DFT results

Crystal & Space group & System & Method & Remark & Result \\
\hline
metathesis reaction SiHCl$_3$ + SiH$_2$I$_2$ → SiCl$_3$I + SiH$_3$I in the gas phase & - & - & ωB97X-D3(BJ) & - & ΔS of reaction at 1 bar and 298 K -5.9 J/(mol K); reaction zero-point energy change ΔE$_{ZPE}$ -3.0 kJ/mol \\
gas-phase dissociative ionization e⁻ + SbH2Ph → SbH2 + Ph⁺ + 2 e⁻ & - & - & CCSD(T)//ωB97X-D3(BJ) & not checked against measurements & thermodynamic threshold energy at 0 K 11.06 eV \\
bulk crystalline ZnCl$_2$ & Pna21 & etch reaction ZnCl2(s) + 2 THF(g) → ZnCl2(THF)2(g) & ωB97M-V//r2SCAN+rVV10 & only r2SCAN+rVV10 has a lab check's verdict & overall reaction energy per atom removed -0.10 eV \\
polar orthorhombic (Pca21) ZrO2 with La on 12.5% of the cation sites, Ce on 6.25% of the cation sites and compensating vacancies on 3.12% of the O sites & - & stress-free, one quasi-random Zr26La4Ce2O62 cell, uniform polarization reversal through the tetragonal structure & r2SCAN+rVV10 & not checked against measurements; the polar phase is strongly distorted; the reversed state isn't stable & barrier height to the tetragonal (t) phase 4.7 meV per formula unit \\